Simulation summary

Crystal & Symmetry & System & Method & Remark & Result \\
\hline
o-hafnium oxide & Pca21 & He_i diffusion, path: the lowest for long-range travel along one line, charge 0 & GGA-PBEsol & a rival form or path lies close; not checked against measurements & pressure derivative of the migration barrier, dE_m/dP 3.7 Å³; strain derivative of the migration barrier for biaxial strain in the (001) plane (tensile positive) -159 meV/%; strain derivative of the migration barrier for uniaxial stress along [100] (tensile strain positive) -67 meV/% \\
isolated neutral Zr–I atom pair & - & lowest state found, referenced to the free atoms & scalar-relativistic Hartree-Fock & not checked against measurements & interatomic potential at 0.35 Å 8323.5 eV; interatomic potential at 0.4 Å 5712.0 eV; interatomic potential at 0.45 Å 4096.8 eV; interatomic potential at 0.5 Å 3048.3 eV; interatomic potential at 0.6 Å 1772.1 eV; interatomic potential at 0.7 Å 1042.8 eV \\